Computed values

GW (G₀W₀@HSE06) gives Ga3BP4 (space group R3m) a theoretical band gap of 1.8 eV.
SevenNet-0 (machine-learned potential) predicts that Rb2PdF2IBr (space group Pm) has a shear modulus (Hill average) of 5.15 GPa, a Young's modulus (Hill average) of 13.48 GPa, a highest zone-centre vibration of the computed cell of 327.8 cm⁻¹, an energy of mixing from Rb2PdF2Br2 and Rb2PdF2I2 in the Pmm2 structure of -1.535 meV/atom, a Poisson's ratio (Hill average) of 0.308 and a longitudinal speed of sound in a polycrystal of 2.139 km/s.
r²SCAN predicts that Ba2LaTaO6 (space group P21/c) (remark: without LO-TO splitting) has a highest zone-center phonon of 783 cm-1.
r2SCAN+D3(BJ)-ATM predicts that Ba2Sn3O8 (space group C2/m) (biaxially strained by -0.75% in the (001) plane) has a volume of 16 Å³/atom.